{"compound": "intermediate of the gas-phase ligand exchange Sc(N(CH3)2)3 + BH3 → ScH(N(CH3)2)2 + BH2N(CH3)2", "system": "spin singlet, original and newly formed bonds coexisting", "method": "ωB97X-D3(BJ)", "Sc–N separation for the bond that undergoes scission in the reaction [Å]": 2.18, "Mayer bond order of the Sc–N bond broken in the reaction": 0.44, "B–H separation for the bond that undergoes scission in the reaction [Å]": 1.25, "Mayer bond order of the B–H bond broken in the reaction": 0.78, "Sc–H distance (bond formed in the reaction) [Å]": 2.22, "MBO(Sc–H) for the bond formed during the reaction": 0.18}
{"compound": "gas-phase protolysis Sc(Me-amd)Cp2 + CH3OH → Sc(CH3O)Cp2 + HMe-amd", "system": "HMe-amd: N,N'-dimethylacetamidine, Me-amd: N,N'-dimethylacetamidinate", "method": "ωB97X-D3(BJ)", "distance between the Sc and N atoms of the reacting bond in the first reactant [Å]": 2.18, "Sc-N Mayer BO (reacting bond, reactant 1)": 1.16, "Hirshfeld atomic charge on scandium in reactant 1 [e]": 0.42, "internuclear distance of the reacting H–O bond in the second reactant [Å]": 0.96, "H–O Mayer bond order in the second reactant (reacting bond)": 0.98}